Simulation summary

Within harmonic transition-state theory on r2SCAN+rVV10//rev-vdW-DF2, *Ni(PF3)4 → *Ni(PF3)3 + *PF3 on NiSi(111) (Ni/Si-terminated, Si precoverage 2.6 nm⁻²) (1.54 nm² surface supercell) (remark: the same calculation in rev-vdW-DF2 missed its lab check on clean surfaces' barriers; may be too fast, as any rise to the separated fragments isn't counted) is found to have a log10 k_fwd (s⁻¹) at 200 °C of 0.9, a log10 k_fwd (s⁻¹) at 300 °C of 3.0, a log10 k_fwd (s⁻¹) at 400 °C of 4.5 and a log₁₀ of the surface reaction probability per collision from the gas phase at 300 °C of -8.9.
An H atom (of a hydroxyl; nearest O at 0.974 and 2.19 Å; its O has Zn at 2.01 Å (which has 4 O), Zn at 2.10 Å (5 O), Zn at 2.11 Å (4 O)) at interstitial H (charge -1; as a hydroxyl; nearest metals Zn at 2.4 Å, Zn at 2.4 Å, Zn at 2.6 Å, Zn at 2.8 Å and In at 2.9 Å) in amorphous In-Zn mixed oxide with a molar In-to-Zn ratio of 1:5 was studied in LAK on r2SCAN geometries (remark: such values missed their lab check, which had only other elements; a learned potential made the glass; it may ionize in a larger cell; metals trap two of the electrons, and in HSE06 such forms are almost never as stable as charge +1), where its ²H quadrupole coupling constant C_Q equals 0.274 MHz and its ηQ equals 0.03.
Within r2SCAN+rVV10, a free-standing (010) film of 4 cation layers cut from polar orthorhombic (Pca21) HfO2 (polar axis c, with 2 × (O replaced by 2 F) on each face per 26 Å² cell) (remark: not checked against measurements; it may have no barrier to the lower form; only metastable) is found to have a relative change in interlayer spacing from the bulk value for cation layers 1 and 2 (layer 1 at the face with the higher vacuum level) of 0.5 %.
An O atom (in C4H10InO3; bonded to 2 O) of the adsorbed product of the step O-InEt2* + O3 → O-InEt(OOOEt)* (earlier: InEt3 binds at O-H and loses Et as C2H6) on α-cristobalite SiO2(101) with 4.9 single silanols per nm² (coverage 0.61 per nm²) was studied in PBEsol ΔSCF on r2SCAN+rVV10 geometries (remark: not checked against measurements; the product may have lower forms), where its core-level O 1s binding-energy shift relative to O bonded to 2 O in gaseous O3 equals -6.90 eV.
Within r2SCAN+rVV10, a top Co atom (originally bonded to 5 Cl) carrying 2 dmae (the surface has 2 Cl fewer; dmae = 2-dimethylaminoethoxide) on CoCl2(10-14) facet (surface unit cell of 1.49 nm²) is found to have a Bader charge on Co of 1.26 e, a summed ligand Bader charge of -1.07 e, an outward displacement of the Co atom of -0.17 angstrom, a bond length from the Co atom to its nearest bonded surface atom of 2.30 angstrom and a number of bonds anchoring the cobalt atom to the surface that remain of 3.
the transition state for diffusion of F into the Al-terminated NiAl(100) surface (the most weakly bound atom of an adsorbed layer of 10.6 F atoms/nm² (7 per cell), with the others left on the surface, between its most stable site on the surface and that up to 2.15 Å deep) was studied in rev-vdW-DF2 (remark: the saddle leads to a state with a displaced host atom), where its maximum host-atom displacement induced by all F atoms in the cell equals 1.74 angstrom and its E_strain of the host lattice (whole cell, due to all F atoms) equals 1.85 eV.
An O atom (neighbours In at 2.04 Å (which has 4 O), In at 2.07 Å (5 O), In at 2.13 Å (5 O); 2.83 Å from the defect) at an O vacancy (charge +2; the missing O was bonded to 3 In; nearest metals In at 2.3 Å, In at 2.4 Å, In at 3.3 Å, In at 3.4 Å and In at 4.0 Å) in amorphous In2O3 was studied in LAK with a full core hole on r2SCAN geometries (remark: such values missed their lab check; a learned potential made the glass; includes a lasting rearrangement of the glass), where its change in oxygen K-edge X-ray absorption onset energy from that of the same atom without the defect equals 0.22 eV and its O K-edge absorption centroid shift relative to the same atom without the defect equals -0.23 eV.
Within r2SCAN+rVV10, Cd/1T-PtS2 monolayer with one upper-face S monovacancy (one Cd atom, no substrate) (remark: not checked against measurements; assumes that the spin changes freely) is found to have an energy barrier for penetration through the sheet from above, measured from the landing site of 2.20 eV and an energy barrier for penetration through the sheet from below, measured from the landing site of 1.30 eV.